Calculated properties

CH3O adsorbed on Ir(111) precovered with 2.5 Me-amd per nm², 1.61 nm² cell, Me-amd: N,N'-dimethylacetamidinate; rev-vdW-DF2 (remark: this method missed its lab check on clean surfaces; the clean surface's cell may differ in width); change in adsorption energy relative to the clean surface (positive = weaker binding) -0.04 eV
incoming Zn atom adsorbed on Ru(0001) with 15.7 Zn per nm² already on the surface, lateral cell area: 1.59 nm²; rev-vdW-DF2 (remark: this method missed its lab check on clean surfaces; the clean surface's cell may differ in width); change in adsorption energy relative to the clean surface (positive = weaker binding) 1.08 eV
N on ethylbenzene-precovered Mo(110) (1.7 molecules nm⁻²), 1.75 nm² cell, PhEt: ethylbenzene; rev-vdW-DF2 (remark: this method missed its lab check on clean surfaces; the search may have missed a lower arrangement of the layer; the clean surface's cell may differ in width); change in adsorption energy relative to the clean surface (positive = weaker binding) -0.09 eV
Rh(CH2CHCH2)3 adsorbed on CH2CHCH2-precovered Rh(111) with 1.9 CH2CHCH2 per nm², lateral cell area: 1.57 nm²; r2SCAN+rVV10//rev-vdW-DF2 (remark: the same calculation in rev-vdW-DF2 missed its lab check on clean surfaces; it may split as it lands; the slab's lower magnetic state isn't used); change in adsorption energy relative to the clean surface (positive = weaker binding) 0.29 eV